{"compound": "Ba2SrTi3O9", "space_group": "Cm, no. 8", "system": "sheared by +3% between the [001] and [100] axes", "method": "optB88-vdW", "effective mass of electrons [m_e]": 0.89}
{"compound": "Hf2ZrW3N6", "space_group": "P-62m, no. 189", "method": "GGA-PBEsol", "mean atomic volume [Å3/atom]": 10.8}
{"compound": "CuAu-I ordered InGaAs2", "space_group": "P-4m2", "method": "PET-MAD-S 1.6 (machine-learned potential)", "energy relative to the Cmmm phase [meV per atom]": -627.4}
{"compound": "Ga2Si2S7", "space_group": "C2/m, no. 12", "method": "SevenNet-0 (machine-learned potential)", "remark": "without LO-TO splitting", "ω_max(Γ) [cm^-1]": 513}
{"compound": "NiIrCu6", "space_group": "P4/mmm, no. 123", "system": "+1% biaxial strain parallel to (001)", "method": "SOGGA", "mean atomic volume [Å3/atom]": 11.5}
{"compound": "TiRu2Al5", "space_group": "P2/m, no. 10", "system": "fixed TiNi2Al5 cell", "method": "GGA-PBEsol", "electronic density of states near the Fermi level (within about 0.2 eV) [states/eV per atom]": 0.724}
{"compound": "TiWMoCo", "space_group": "Imm2, no. 44", "system": "fixed TiNbMoCo cell", "method": "PET-OMat-S (machine-learned potential)", "bulk modulus B [GPa]": 169}
{"compound": "wurtzite MgTe", "system": "sheared by +1.8% between the [1-100] and [11-20] axes", "method": "HSE06+BSE", "n_BSE(589 nm)": 2.744}
{"compound": "MgV4Co5", "space_group": "P4/mmm, no. 123", "method": "GGA-PBEsol", "remark": "doubtful", "net spin moment [μ_B/atom]": 0.64}
{"compound": "CsMnFeCl6", "space_group": "P-31c", "method": "GGA-PBEsol", "remark": "not the ground state", "net spin moment [μ_B/atom]": 1.03}
{"compound": "Na2TeF6", "space_group": "P312, no. 149", "method": "r²SCAN", "median ħω of optical transitions [eV]": 8.524}
{"compound": "LaAu2Li2", "space_group": "I4/mmm, no. 139", "method": "r²SCAN", "mean atomic volume [Å3/atom]": 21.2}
{"compound": "LaRuIrAsP", "space_group": "Imm2", "method": "r2SCAN+SOC", "electronic density of states near the Fermi level (within about 0.4 eV) [states/eV per atom]": 0.471, "energy relative to the C2221 ordering [meV per atom]": -5.346}
{"compound": "Mg3Zn4Si2", "space_group": "P-62m, no. 189", "method": "GGA-PBEsol", "bulk modulus B [GPa]": 74}
{"compound": "Al7P5Sb2", "space_group": "R3m, no. 160", "method": "SevenNet-0 (machine-learned potential)", "ΔEf [eV/atom]": -0.46}
{"compound": "Zr3B2", "space_group": "P4/mbm, no. 127", "method": "HSE", "remark": "without LO-TO splitting", "ω_max(Γ) [cm^-1]": 680}
{"compound": "BaV5O8", "space_group": "P4/m", "method": "PET-MAD-S 1.6 (machine-learned potential)", "mean atomic volume [Å3/atom]": 10.8}
{"compound": "Pb5ZnSTe5", "space_group": "P3m1, no. 156", "method": "r²SCAN", "hole effective mass mh* harmonically averaged over directions [m_e]": 1.061}
{"compound": "Lu2FeIn", "space_group": "P4/mmm", "system": "on the lattice of Sc2FeIn", "method": "HSE", "electronic density of states near the Fermi level (within about 0.2 eV) [states/eV per atom]": 0.211, "mean carrier speed at the Fermi energy [10⁵ m/s]": 8.750}
{"compound": "Mn4NiC2As", "space_group": "P-6m2, no. 187", "method": "GGA-PBEsol", "bulk modulus B [GPa]": 177}
{"compound": "C8H22N2O20", "space_group": "P-1", "system": "at 4.5 GPa", "method": "HSE06+D3(BJ)", "remark": "doubtful", "effective mass of electrons [m_e]": 5.75}
{"compound": "Hf4FeCu3", "space_group": "Pmmm", "method": "LDA+SOC", "electronic density of states near the Fermi level (within about 0.2 eV) [states/eV per atom]": 0.945}
{"compound": "Y2Pt3PdGa2", "space_group": "P3m1, no. 156", "method": "PET-OMAD-S (machine-learned potential)", "ΔEf [eV/atom]": -1.02}
{"compound": "Ag2CaCl4", "space_group": "C2/m, no. 12", "method": "r²SCAN", "effective mass of electrons [m_e]": 0.45}
{"compound": "A15 Nb3Pt", "space_group": "Pm-3n, no. 223", "method": "PBEsol+SOC", "electronic density of states near the Fermi level (within about 0.2 eV) [states/eV per atom]": 1.279}
{"compound": "WCo5", "space_group": "Cmmm", "method": "TM", "ΔEf [eV/atom]": 0.05}
{"compound": "C2H4N2S2", "space_group": "P21/c, no. 14", "method": "DFT-LDA", "remark": "doubtful", "hole effective mass mh* harmonically averaged over directions [m_e]": 1.606}
{"compound": "C10H18Br2Sb4Te2Sn", "space_group": "P-1, no. 2", "method": "DFT-LDA", "remark": "doubtful: it includes the strain energy of another functional's geometry", "ΔEf [eV/atom]": 0.15}
{"compound": "C14H4S12", "space_group": "P-1, no. 2", "system": "+1.2% biaxial strain parallel to (010)", "method": "r2SCAN+D3(BJ)", "effective mass of electrons [m_e]": 2.54}
{"compound": "Ta2Ga3", "space_group": "P-1", "method": "PET-MAD-S 1.6 (machine-learned potential)", "remark": "without LO-TO splitting", "ω_max(Γ) [cm^-1]": 244}
{"compound": "fergusonite LaNbO4", "space_group": "C2/c, no. 15", "method": "r²SCAN", "remark": "doubtful", "hole effective mass mh* harmonically averaged over directions [m_e]": 1.850}
{"compound": "IrBiSe", "space_group": "P213, no. 198", "system": "uniaxial strain ∥ [111]: +1.6%", "method": "HSE", "mean atomic volume [Å3/atom]": 21.1}